Q: What does LDA give for Mg replacing Na (Mg_Na) in NaAlSi (P4/nmm) (6.25% Mg)?
A: The density of states within about 0.4 eV of the Fermi level is 0.180 states/eV per atom.

Task: estimate the PBEsol result for ScYAlN3 (P3m1).
Answer: volume 11.2 Å³ per atom

Q: What does PBE+D4 give for a neutral Se-on-Te antisite (Se_Te) in ordered GaTe0.25Se0.75 (P3m1) (32-atom cell, from the pure elements) (remark: doubtful: it includes the strain energy of another functional's geometry)?
A: The formation energy is -0.65 eV.

Q: What does rVV10 give for a neutral native S interstitial (S_i) in TaWSSe3 (P3m1) (24-atom cell) (remark: doubtful: the average over energy may be far from the value at the Fermi level itself, and can even change the other way)?
A: The density of states within about 0.4 eV of the Fermi level is 0.301 states/eV per atom.

Q: What does PW91 give for a sheet of Ta3CrSe8?
A: The density of states within about 0.4 eV of the Fermi level is 0.335 states/eV per atom, the spin polarisation near the Fermi level is -19.31 % and the largest spin moment on one atom is 1.778 μB.

Q: What does LDA give for the (100) surface plane of white tin (Sn) (17.8 Å film) (remark: doubtful: it includes the strain energy of another functional's geometry)?
A: The surface energy is 0.60 J/m².
In the lab, Sn (I41/amd) shows a mean surface energy of 0.685 J/m² (solid-vapour, at the melting point).

Task: estimate the PBE result for the (001) surface plane of rock salt YS (Fm-3m) (11.1 Å film).
Answer: density of states within about 0.2 eV of the Fermi level 0.517 states/eV per atom

Q: What does r2SCAN+rVV10 give for a 2D sheet of GeO (P4/nmm) (5 layers)?
A: The mean electron effective mass is 0.32 electron masses.

Task: estimate the LDA result for akimotoite (MgSiO3).
Answer: calculated smallest direct gap 6.533 eV
As measured, MgSiO3 (enstatite, Pbca) has a band gap of 8.8 eV (300 K, normal-incidence specular reflectance).

Q: What does r²SCAN give for a neutral vacancy on the Ge sublattice (V_Ge) (next to 2 Ge and 2 Si) in Ge5Si (Cm) (30-atom cell, Si-rich) (remark: doubtful: it includes the strain energy of another functional's geometry)?
A: The formation energy is 3.81 eV.

Task: estimate the PBE result for AgCuAl (I4mm).
Answer: volume 14.8 Å³ per atom

Q: What does r²SCAN give for SrInCdSb2 (P3m1)?
A: The density of states within about 0.4 eV of the Fermi level is 0.260 states/eV per atom.

Task: estimate the PBE+D3(BJ) result for a 2D sheet of ScCl3 (R-3) (2 layers) (remark: doubtful).
Answer: hole mass (harmonic mean over directions) 1.114 m_e

Q: What does PBE give for Ga2PAs (C2/m)?
A: The formation energy is -0.25 eV per atom.

Q: What does HSE06@PBE give for the (0001) surface plane of Bi2O3 (R-3c) (6.9 Å film)?
A: The calculated band gap is 3.24 eV.
Measurements on bulk Bi2O3 (P21/c) find a band gap of 2.8 eV (approximate).

Task: estimate the r²SCAN result for Hg replacing Sb (Hg_Sb) in a sheet of ScSbSeTe2 (1 in 7).
Answer: lattice constant a 4.113 Å, height between the outermost atoms 7.170 Å, mean distance from the doped site to its 3 nearest neighbours 2.631 Å and change in area per atom -1.598 %

Task: estimate the LDA result for IrRh2Al3 (C2/m) (remark: doubtful).
Answer: density of states within about 0.4 eV of the Fermi level 0.283 states/eV per atom

Task: estimate the PBE result for the (11-20) surface plane of α-CTa2 (6.2 Å film).
Answer: density of states within about 0.2 eV of the Fermi level 0.962 states/eV per atom

Q: What does PBE+D3(BJ) give for a neutral vacancy on the Se sublattice (V_Se) (site 2 of 3) in TaMoSSe3 (P3m1) (24-atom cell) (remark: doubtful)?
A: The density of states within about 0.4 eV of the Fermi level is 0.512 states/eV per atom.

Task: estimate the LDA result for Bi2SeSCl2 (Pmc21) (remark: doubtful: it includes the strain energy of another functional's geometry).
Answer: formation energy -0.76 eV per atom

Q: What does RPBE give for SnSiGe2O8 (P-1) (remark: doubtful)?
A: The hole mass (harmonic mean over directions) is 2.960 m_e.

Task: estimate the PBEsol+D3 result for a 2D sheet of ordered SbSBr0.5I0.5 (Pmn21) (2 layers).
Answer: ionization potential 5.69 eV

Q: What does PBEsol give for P replacing Ge (P_Ge) (site 3 of 4) in ordered Sn0.125Si0.375Ge0.5 (P3m1) (1 in 16)?
A: The density of states within about 0.4 eV of the Fermi level is 0.135 states/eV per atom.

Task: estimate the r2SCAN+D3(BJ) result for a 2D sheet of Bi3SbTe6 (Pm) (1 layer).
Answer: electron affinity 4.31 eV

Q: What does r²SCAN give for BaRh2 (Fd-3m)?
A: The density of states within about 0.4 eV of the Fermi level is 1.270 states/eV per atom.

Q: What does rev-vdW-DF2 give for a 2D sheet of 1T-PtSe2 (P-3m1) (1 layer)?
A: The electron affinity is 4.57 eV.

Q: What does MACE-MPA-0 (machine-learned potential) give for ordered Ge1.5Sn1.5N4 (P-6)?
A: The bulk modulus is 121 GPa.

Q: What does r²SCAN give for baddeleyite-type TiO2?
A: The formation energy is -3.33 eV per atom.
In experiments on TiO2 (rutile, P42/mnm), the formation enthalpy is -945 kJ/mol (298 K).

Task: estimate the WC result for a sheet of ZrSn2Se6 (remark: doubtful: it includes the strain energy of another functional's geometry).
Answer: formation energy -0.62 eV per atom

Task: estimate the PBEsol result for the (10-10) surface of TaMoN2 (P-3m1) (7.5 Å film).
Answer: mean distance to the nearest neighbour 2.124 Å, distance between the film's outermost nuclei 6.226 Å and shortest distance between two atoms 2.091 Å

Q: What does SevenNet-l3i5 (machine-learned potential) give for a neutral Al-on-Ni antisite (Al_Ni) (12-fold site) in Ni2Al5 (P63/mmc) (28-atom cell, Ni-rich)?
A: The formation energy is 2.61 eV.

Task: estimate the MACE-MPA-0 (machine-learned potential) result for the (110) surface plane of cubic ZrN (11.3 Å film).
Answer: surface energy 2.41 J/m²